Computed values

When an In atom (neighbours O at 2.09, 2.17, 2.19 and 2.22 Å; H at 1.74 Å; nearest metal In at 3.27 Å; 1.74 Å from the defect) at interstitial H (charge -1; as H on metal; nearest metals In at 1.7 Å, In at 2.0 Å, In at 3.1 Å, In at 3.5 Å and Ga at 3.7 Å) in amorphous In-Ga-Zn oxide (In:Ga:Zn = 10:1:1) is calculated with LAK on r²SCAN geometries (remark: such values missed their lab check, which had only other elements; a learned potential made the glass; usually not the lowest form at this charge), the quadrupole coupling C_Q of ¹¹⁵In is -277 MHz and the field-gradient asymmetry η is 0.23.
We ran HSE06 on r²SCAN geometries on an In atom (bonded to 6 O; 3.86 Å from the defect) at interstitial H (charge -1; as a hydroxyl; nearest metals In at 2.5 Å, In at 2.5 Å, Zn at 2.9 Å, In at 2.9 Å and Zn at 3.0 Å) in amorphous 2:1:3 indium-gallium-zinc oxide (remark: such values missed their lab check, which had only other elements; a learned potential made the glass; metals trap two of the electrons, and in HSE06 such forms are almost never as stable as charge +1; includes a lasting rearrangement of the glass) and found that its quadrupole coupling C_Q of ¹¹⁵In is 152 MHz.